Simulation summary

At the PET-MAD-S 1.6+D3(BJ) (machine-learned potential) level, B1 strontium telluride (-3% uniaxial strain parallel to [001]) shows an energy relative to the unstrained cell of 9.931 meV/atom and a uniaxial stress, positive in tension of -3.093 GPa.
According to r2SCAN, hcp silver (space group P6₃/mmc) (+0.5% equibiaxial strain in (0001)) (remark: doubtful) has an energy relative to the unstrained cell of 0.378 meV/atom.
According to PBEsol, K₂PtBr₄ (potassium tetrabromoplatinate(II)) (space group P4/mmm) (+1% equibiaxial strain in (001)) has an energy relative to the unstrained cell of 0.502 meV/atom and a mean in-plane stress, positive in tension of 0.271 GPa.
At the PET-OMat-S (machine-learned potential) level, antifluorite Na2Se (space group Fm-3m) (+2% biaxial strain in the (110) plane) shows an energy relative to the unstrained cell of 3.199 meV/atom and a mean in-plane stress, positive in tension of 0.915 GPa.
According to PBEsol, hexagonal Li3P (space group P63/mmc) (+1% biaxial strain in the (0001) plane) has an energy relative to the unstrained cell of 0.807 meV/atom and a mean in-plane stress, positive in tension of 1.198 GPa.
According to PET-OMat-S (machine-learned potential), rocksalt lanthanum monosulfide (-1.6% equibiaxial strain in (001)) has an energy relative to the unstrained cell of 8.440 meV/atom and a mean in-plane stress, positive in tension of -3.495 GPa.
According to PBEsol, GaBAs₂ (space group R3m) (+1.5% uniaxial strain parallel to [0001]) has an energy relative to the unstrained cell of 2.543 meV/atom and a uniaxial stress, positive in tension of 3.078 GPa.
According to PBE, ordered Sc₀.₅In₀.₅N (space group R3̄m) (sheared by +3.6% between the [0001] and [11̄00] axes) has an energy relative to the unstrained cell of 3.767 meV/atom and a shear stress of 2.714 GPa.
According to SevenNet-0 (machine-learned potential), BaAlGeH (space group P3m1) (+1.6% uniaxial strain along [0001]) has an energy relative to the unstrained cell of 0.561 meV/atom and a uniaxial stress, positive in tension of 0.509 GPa.
According to PBE, rocksalt yttrium arsenide (space group Fm3̄m) (-4.5% equibiaxial strain in (001)) has an energy relative to the unstrained cell of 73.03 meV/atom and a mean in-plane stress, positive in tension of -11.77 GPa.
At the r2SCAN level, rock-salt NaBr (space group Fm-3m) (-1% uniaxial strain along [001]) shows an energy relative to the unstrained cell of 0.408 meV/atom and a uniaxial stress, positive in tension of -0.451 GPa.
At the r2SCAN+D4 level, wurtzite silicon carbide (+1.6% equibiaxial strain in (112̄0)) shows an energy relative to the unstrained cell of 9.092 meV/atom and a mean in-plane stress, positive in tension of 8.982 GPa.
At the PET-OMat-S (machine-learned potential) level, KLiTe (space group P4/nmm) (+1% uniaxial strain parallel to [001]) shows an energy relative to the unstrained cell of 0.229 meV/atom and a uniaxial stress, positive in tension of 0.233 GPa.
According to PET-MAD-S 1.6+D3(BJ) (machine-learned potential), sphalerite zinc telluride (-1.2% equibiaxial strain in (001)) has an energy relative to the unstrained cell of 1.646 meV/atom and a mean in-plane stress, positive in tension of -0.796 GPa.
According to r2SCAN, antifluorite rubidium selenide (+1.2% equibiaxial strain in (001)) has an energy relative to the unstrained cell of 1.026 meV/atom and a mean in-plane stress, positive in tension of 0.328 GPa.
According to SCAN, CdZnS2 (space group P-4m2) (+2.4% biaxial strain in the (001) plane) has an energy relative to the unstrained cell of 5.101 meV/atom and a mean in-plane stress, positive in tension of 1.547 GPa.
According to MACE-MPA-0 (machine-learned potential), K (potassium) (space group Im3̄m) (-0.8% equibiaxial strain in (110)) has an energy relative to the unstrained cell of 0.182 meV/atom and a mean in-plane stress, positive in tension of -0.049 GPa.
At the r2SCAN level, AlBNAs (space group R3m) (under biaxial strain of +2.4% in the (101̄0) plane, other dimensions fixed) shows an energy relative to the unstrained cell of 17.12 meV/atom and a mean in-plane stress, positive in tension of 8.862 GPa.
According to GFN1-xTB (tight binding), B1 lead selenide (-1% equibiaxial strain in (111)) has an energy relative to the unstrained cell of 1.395 meV/atom and a mean in-plane stress, positive in tension of -0.858 GPa.
At the GFN1-xTB (tight binding) level, ordered AlP₀.₅As₀.₅ (space group P4̄m2) (+4.5% equibiaxial strain in (001)) shows an energy relative to the unstrained cell of 22.01 meV/atom and a mean in-plane stress, positive in tension of 3.401 GPa.
According to PBE+D4, zincblende beryllium telluride (+1.2% equibiaxial strain in (110)) has an energy relative to the unstrained cell of 2.686 meV/atom and a mean in-plane stress, positive in tension of 1.636 GPa.
According to CHGNet 0.3.0 (machine-learned potential), bcc tantalum (+1% equibiaxial strain in (001)) has an energy relative to the unstrained cell of 1.312 meV/atom and a mean in-plane stress, positive in tension of 1.181 GPa.
At the r2SCAN level, CaZn₂Sb₂ (space group P3̄m1) (+1% equibiaxial strain in (0001)) shows an energy relative to the unstrained cell of 1.787 meV/atom and a mean in-plane stress, positive in tension of 1.069 GPa.
At the non-SCC DFTB (tight binding) level, BN (space group F-43m) (-2% uniaxial strain along [110]) shows an energy relative to the unstrained cell of 5.613 meV/atom and a uniaxial stress, positive in tension of -14.62 GPa.